First-principles data

an adlayer of CHC on Al-terminated Al3Ta(110), 1.4 nm² cell; rev-vdW-DF2 (remark: the surface itself rearranges; at best metastable in rev-vdW-DF2; may be far too high, as forms that rebuild the surface were set aside); work function (8.6 per nm²) 3.38 eV; mean Bader charge per adsorbate (8.6 per nm²) -2.01 e
(CH3)3CN-covered Mo(111), 1.55 nm² cell; rev-vdW-DF2 (remark: the surface itself rearranges; a forced packing, past saturation); work function (5.2 per nm²) 3.05 eV; mean Bader charge per adsorbate (5.2 per nm²) -0.92 e